compound	space group	system	theory	remark	result
GaAs	F-43m, no. 216	substitutional Ni on the Ga site at the As core of the vacancy Frank partial, partial with b = 1/3⟨111⟩ bounding a (111) stacking fault, ξ ∥ ⟨110⟩, lowest-energy core of those found, 1 defect per 16.0 Å of line length	HSE06 on r2SCAN geometries	the same calculation in r2SCAN missed its lab check in Si	defect–dislocation interaction energy at defect charge q = 0, with attraction counted as positive 0.97 eV
Si	Fd-3m	Co on Si's site at the Lomer edge dislocation, Burgers vector 1/2⟨110⟩, line along ⟨110⟩, glide plane (001), core structure: 5/7 ring, one defect per 15.4 Å of line	HSE06 on r2SCAN geometries	the same calculation in r2SCAN missed its lab check; may be much too strong, as the cell's other dislocations add to the shear; the crystal between the cell's cores is strongly sheared	defect–dislocation interaction energy, attraction counted as positive, Fermi energy 0.23 eV above the valence band edge 0.86 eV
SiC	P63mc, no. 186	Sc substituting for Si at the 90° Si-core basal Shockley partial, 4H polytype, Burgers vector 1/3⟨1-100⟩, line along ⟨11-20⟩, glide plane (0001), core structure: glide set, with the double-period reconstruction, one defect per 12.3 Å of line	HSE06 on r2SCAN geometries	the same calculation in r2SCAN missed its lab check in Si	defect–dislocation interaction energy at defect charge q = -1, with attraction counted as positive 1.49 eV; defect–dislocation interaction energy at defect charge q = 0, with attraction counted as positive 2.59 eV
Ge	Fd-3m, no. 227	Ge-site Ti impurity at the 30-degree Shockley partial dislocation, Burgers vector 1/6⟨112⟩, line along ⟨110⟩, glide plane (111), core structure: glide set, with its core atoms paired along the line, one defect per 16.1 Å of line	r²SCAN	this method missed its lab check in Si	dislocation binding energy with the Fermi level at the middle of the band gap, positive if attractive, defect charge -1 in the bulk and 0 at the dislocation core 1.03 eV; defect–dislocation interaction energy at defect charge q = 0, with attraction counted as positive 0.84 eV